DFT results

DFT (r2SCAN) gives Cs2H6TeO6Cl2 [P21/c] a rms displacement along one axis at 0 K (Cs) of 0.052 Å, a rms displacement along one axis at 0 K (H) of 0.141 Å, a rms displacement along one axis at 0 K (Te) of 0.040 Å, a rms displacement along one axis at 0 K (Cl) of 0.068 Å and a rms displacement along one axis at 0 K (O) of 0.072 Å.

DFT (r2SCAN) gives GaAlN2 [P3m1] a band edge's slope at 300 K (conduction edge at a fixed lattice) of -0.19 meV/K, a band edge's zero point shift (conduction edge at a fixed lattice) of -120 meV and a band edge's shift at 300 K (conduction edge at a fixed lattice) of -150 meV.

r2SCAN and HSE06 gives zinc-blende MnSe [F-43m] (remark: signs depend on the cell's orientation) a piezoelectric stress coefficient (e14) of 0.08 C/m².

hybrid DFT (HSE06) predicts that Na2TcF6 [P-3m1] has an electronic permittivity of 2.18, a refractive index of 1.48, a birefringence of 0.016, a reflectance below the gap of 0.037 and an electronic polarisability of 7.75 Å³ per formula unit.

DFT (r2SCAN) gives Zn2SiO4 [I-42d] (at 300 K) a lattice thermal conductivity within one 100 nm grain (a) of 5.9 W/(m K), a lattice thermal conductivity within one 100 nm grain (b) of 5.9 W/(m K) and a lattice thermal conductivity within one 100 nm grain (c) of 5.7 W/(m K).

DFT (r2SCAN) predicts that LaZr2F11 [Ibam] has an electronic permittivity of 2.33, an ionic permittivity of 6.19, a refractive index of 1.53, a birefringence of 0.032, a reflectance below the gap of 0.044 and an electronic polarisability of 16.2 Å³ per formula unit.

DFT (r2SCAN) gives LaNbO4 [I41/a] a rms displacement along one axis at 0 K (La) of 0.033 Å, a rms displacement along one axis at 0 K (Nb) of 0.036 Å and a rms displacement along one axis at 0 K (O) of 0.061 Å.

r2SCAN+U predicts that AgMnPdO4 [Imma] (T/K = 600) has a lattice thermal conductivity of 2.5 W/(m K), an isotopically pure lattice thermal conductivity of 2.5 W/(m K), a lattice thermal conductivity in 100 nm grains of 2.2 W/(m K), a lattice thermal diffusivity of 0.77 mm²/s, an isochoric heat capacity of 3.20 MJ/(m³ K) and a heat capacity weighted anharmonic linewidth percent of frequency of 4.3.